DFT results

VAu2N (I4/mmm, #139) by r2SCAN -> formation energy -0.34 eV/atom
Y2ScH6 (Immm, #71) by r2SCAN -> shear modulus 61 GPa, Young's modulus 149 GPa